* baddeleyite-type hafnia, F_O–H_i complex, on the O site with 3 Hf neighbours at a mean 2.08 Å, net spin 1 μB at charge +1 and 0 μB at charge 0, in a metastable form at charge +1: HSE06 hybrid DFT (remark: one charge is never the lowest (negative U); such values missed their lab check) E_rel (q = +1, from the q = 0 geometry) 1.67 eV, E_rel (q = 0, from the q = +1 geometry) 2.30 eV
* silicon (Si), V_Si–F_i complex, net spin 1 μB at charge 0 and 2 μB at charge -1: HISS (remark: the spin is unsure; such values missed their lab check) E_rel (q = 0, from the q = -1 geometry) 0.02 eV, electron–phonon coupling strength (Huang–Rhys factor) in charge state 0, from the geometry of charge state -1 1.8, accepting-mode phonon energy ħΩ for charge state 0, along the 0/-1 configuration coordinate 13 meV, E_rel (q = -1, from the q = 0 geometry) 0.27 eV, electron–phonon coupling strength (Huang–Rhys factor) in charge state -1, from the geometry of charge state 0 20, accepting-mode phonon energy ħΩ for charge state -1, along the 0/-1 configuration coordinate 13 meV
* alpha-quartz SiO2 in P3221, Mg on Si's site next to Sn on Si's site, net spin 0 μB at charge 0 and 1 μB at charge -1: r2SCAN meta-GGA (remark: it has rearranged away from the named sites; a lower electronic state was found; such values missed their lab check) E_rel (q = 0, from the q = -1 geometry) 2.18 eV, E_rel (q = -1, from the q = 0 geometry) 3.71 eV
* beta-silicon nitride in P6_3/m, point defect N_Si, net spin 0 μB at charge -1 and 1 μB at charge -2: HISS (remark: such values missed their lab check) E_rel (q = -1, from the q = -2 geometry) 1.30 eV, electron–phonon coupling strength (Huang–Rhys factor) in charge state -1, from the geometry of charge state -2 16, accepting-mode phonon energy ħΩ for charge state -1, along the -1/-2 configuration coordinate 76 meV, E_rel (q = -2, from the q = -1 geometry) 1.21 eV, electron–phonon coupling strength (Huang–Rhys factor) in charge state -2, from the geometry of charge state -1 15, accepting-mode phonon energy ħΩ for charge state -2, along the -1/-2 configuration coordinate 77 meV
* gallium nitride (GaN), point defect V_N, net spin 0 μB at charge +3 and 1 μB at charge +2: HSE06 hybrid DFT (remark: one charge is never the lowest (negative U); such values missed their lab check) E_rel (q = +3, from the q = +2 geometry) 0.84 eV, electron–phonon coupling strength (Huang–Rhys factor) in charge state +3, from the geometry of charge state +2 37, accepting-mode phonon energy ħΩ for charge state +3, along the +3/+2 configuration coordinate 20 meV, E_rel (q = +2, from the q = +3 geometry) 0.95 eV, electron–phonon coupling strength (Huang–Rhys factor) in charge state +2, from the geometry of charge state +3 38, accepting-mode phonon energy ħΩ for charge state +2, along the +3/+2 configuration coordinate 22 meV
* IGZO (InGaZnO4) in P2/m, V_Ga–H_i complex, with its cations ordered, net spin 1 μB at charge +1 and 0 μB at charge 0: HSE06 hybrid DFT (remark: one charge is never the lowest (negative U); such values missed their lab check) E_rel (q = +1, from the q = 0 geometry) 1.21 eV, electron–phonon coupling strength (Huang–Rhys factor) in charge state +1, from the geometry of charge state 0 33, accepting-mode phonon energy ħΩ for charge state +1, along the +1/0 configuration coordinate 32 meV, E_rel (q = 0, from the q = +1 geometry) 1.53 eV, electron–phonon coupling strength (Huang–Rhys factor) in charge state 0, from the geometry of charge state +1 41, accepting-mode phonon energy ħΩ for charge state 0, along the +1/0 configuration coordinate 34 meV
* aluminum nitride (AlN), point defect H_i, net spin 0 μB at charge +1 and 1 μB at charge 0, in a metastable form at charge +1: HSE06 hybrid DFT (remark: one charge is never the lowest (negative U); from an extrapolated curve; such values missed their lab check) E_rel (q = 0, from the q = +1 geometry) 2.60 eV
* β-Ga2O3 in C2/m, vacancy of O next to a vacancy of O, on the O site with 3 Ga neighbours at a mean 1.91 Å and the O site with 4 Ga neighbours at a mean 2.01 Å, net spin 1 μB at charge +3 and 0 μB at charge +2, in a metastable form at charge +2: HISS (remark: one charge is never the lowest (negative U); the pair isn't bound at some charges; such values missed their lab check) E_rel (q = +3, from the q = +2 geometry) 1.50 eV, electron–phonon coupling strength (Huang–Rhys factor) in charge state +3, from the geometry of charge state +2 48, accepting-mode phonon energy ħΩ for charge state +3, along the +3/+2 configuration coordinate 27 meV, E_rel (q = +2, from the q = +3 geometry) 1.55 eV, electron–phonon coupling strength (Huang–Rhys factor) in charge state +2, from the geometry of charge state +3 60, accepting-mode phonon energy ħΩ for charge state +2, along the +3/+2 configuration coordinate 22 meV
* 4H-silicon carbide in P6_3mc, point defect Rh_i, net spin 1 μB at charge 0 and 0 μB at charge -1: DD-r²SCAN (remark: such values missed their lab check) E_rel (q = 0, from the q = -1 geometry) 0.77 eV, electron–phonon coupling strength (Huang–Rhys factor) in charge state 0, from the geometry of charge state -1 27, accepting-mode phonon energy ħΩ for charge state 0, along the 0/-1 configuration coordinate 26 meV, E_rel (q = -1, from the q = 0 geometry) 0.63 eV, electron–phonon coupling strength (Huang–Rhys factor) in charge state -1, from the geometry of charge state 0 18, accepting-mode phonon energy ħΩ for charge state -1, along the 0/-1 configuration coordinate 31 meV
* diamond-cubic Ge in Fd-3m, Fe on Ge's site, net spin 2 μB at charge 0 and 3 μB at charge -1, in a metastable form at charge -1: r2SCAN meta-GGA (remark: the spin is unsure; may be a broken-symmetry spin state; a lower electronic state was found; depends on the cell's size; such values missed their lab check) E_rel (q = 0, from the q = -1 geometry) 0.06 eV, electron–phonon coupling strength (Huang–Rhys factor) in charge state 0, from the geometry of charge state -1 7.8, accepting-mode phonon energy ħΩ for charge state 0, along the 0/-1 configuration coordinate 8 meV, E_rel (q = -1, from the q = 0 geometry) 0.04 eV, electron–phonon coupling strength (Huang–Rhys factor) in charge state -1, from the geometry of charge state 0 4.2, accepting-mode phonon energy ħΩ for charge state -1, along the 0/-1 configuration coordinate 9 meV
* baddeleyite (zirconium dioxide), point defect In_Zr, net spin 2 μB at charge +1 and 1 μB at charge 0: HSE06 hybrid DFT (remark: the same atoms are lower as another defect; from an extrapolated curve; such values missed their lab check) E_rel (q = +1, from the q = 0 geometry) 1.07 eV, electron–phonon coupling strength (Huang–Rhys factor) in charge state +1, from the geometry of charge state 0 28